r²SCAN+rVV10 predicts that Mo2STe2Se [Pm] has a density of 6.707 g/cm³, a mean distance to the nearest neighbour of 2.554 Å, a lattice constant a of 6.282 Å, a lattice constant b of 3.291 Å, a lattice constant c of 6.685 Å and a β of the conventional cell of 90.69 °.
r²SCAN+D3(BJ) gives a (10-11) slab of Ca4Ag2Ga [R-3m] (4.4 Å film) a density of states within about 0.2 eV of the Fermi level of 0.807 states/eV per atom.
r2SCAN meta-GGA gives a (110) slab of PdAuSn [I4mm] (15.0 Å film) a density of states within about 0.2 eV of the Fermi level of 0.313 states/eV per atom.
rVV10 predicts that a two-dimensional crystal of ZrPt2Se5Te [Cm] (1 layer) (remark: doubtful) has an ionization energy of 5.29 eV.